Simulation summary

Formula & Case & Theory & Remark & Result \\
\hline
single Bi atom on free-standing graphene with a double vacancy in its 555-777 reconstruction & as adsorbed & r2SCAN+rVV10 & - & Bader partial charge of bismuth 0.43 e; shortest Bi–C distance d_min 2.41 Å \\
an extra Bi atom in amorphous Ti42C17N41 & relaxed from the largest voids, mean over sites & r2SCAN & a learned potential made the glass & Bader charge of Bi at its equilibrium site 0.45 e; Bi Bader volume at the local minimum 25.1 Å3; local magnetic moment of Bi in the relaxed position 0.0 Bohr magnetons; minimum interatomic distance to Bi at its resting site 2.31 Å \\
single bismuth atom on free-standing monolayer 1H-MoS₂ with O in place of both S atoms of one column & as adsorbed & r2SCAN+rVV10 & - & Bader partial charge of bismuth 0.20 e; μ_Bi (Hirshfeld) 2.53 Bohr magnetons; net magnetic moment (spin) 3 Bohr magnetons; shortest Bi–O distance d_min 2.87 Å \\